First-principles data

Q: What does r2SCAN give for Ag2ZnSiSSe3 (#8) (biaxially strained by -2.4% in the (100) plane) (remark: without LO-TO splitting)?
A: The ω_max(Γ) is 483 1/cm.